First-principles data

RhRu₂ (P6̄m2) / DFT (PBEsol) / formation energy per atom: 0.00 eV/atom
PbPdBaSi₂ (I4mm) / DFT-LDA / formation energy per atom: -0.47 eV/atom
AuNa₂KSe₂ (Pnnm) / DFT (PBEsol) / formation energy per atom: -0.83 eV/atom
Zn₄CdO₅ (C2/m) / HSE06 hybrid DFT / formation energy per atom: -1.30 eV/atom
Al₃InO₆ (Cm) / SOGGA / formation energy per atom: -2.61 eV/atom
Cu₂GeTe₃ (P31m) / r2SCAN meta-GGA / formation energy per atom: -0.06 eV/atom; vs experimental value: Cu2GeTe3 (phase not stated): formation enthalpy -92 kJ/mol (298 K, EMF)
In₃Sc₂YTeS₅ (Cm) / r2SCAN meta-GGA / formation energy per atom: -1.50 eV/atom
HgZnSe₂ (P3m1) / r2SCAN meta-GGA / formation energy per atom: -0.51 eV/atom
GeSi8C (R3m) / PET-OMat-S (machine-learned potential) / formation energy per atom: 0.19 eV/atom
Al₂RbCsS₄ (C2) / r2SCAN meta-GGA / formation energy per atom: -1.55 eV/atom
WNb₅C₃N₃ (P3m1) / r2SCAN meta-GGA / formation energy per atom: -0.84 eV/atom
Ag₂Ti (Cmcm) / HSE06 hybrid DFT (remark: not the ground state; doubtful: it includes the strain energy of another functional's geometry) / formation energy per atom: 0.07 eV/atom
Ag₂MgSc₃ (P4/mmm) / r2SCAN+SOC / formation energy per atom: -0.21 eV/atom
AlAg₂MgBa (I4̄m2) / PET-MAD-S 1.6 (machine-learned potential) / formation energy per atom: -0.25 eV/atom
CdZnOS (Cc) / r2SCAN meta-GGA / formation energy per atom: -1.11 eV/atom
AlGa₃As₂P₂ (Pmm2) / r2SCAN meta-GGA / formation energy per atom: -0.53 eV/atom
Ti2CuAl3 (Cmmm) / vdW-DF3-opt1 / formation energy per atom: -0.40 eV/atom
PbRb₂As₂ (Ibam) / optB88-vdW / formation energy per atom: -0.34 eV/atom
Zn₂MgSSe₂ (I4̄m2) / r2SCAN meta-GGA / formation energy per atom: -1.07 eV/atom
ZnBeTe₂ (P3m1) / r2SCAN meta-GGA / formation energy per atom: -0.48 eV/atom
AlRuMo₆C₄ (P6̄m2) / SCAN+rVV10 (remark: doubtful: it includes the strain energy of another functional's geometry) / formation energy per atom: 0.04 eV/atom
PbRh₂Y₂Si (Imma) / PET-OMat-S (machine-learned potential) / formation energy per atom: -0.73 eV/atom
CrMgO₂ (P4/mmm) / HSE06 hybrid DFT (remark: not the ground state; doubtful: it relaxed to a cell whose proportions differ from the given one's by over 8%) / formation energy per atom: -2.19 eV/atom
WYMgSrO₆ (Cm) / SCAN (remark: doubtful: it includes the strain energy of another functional's geometry) / formation energy per atom: -2.93 eV/atom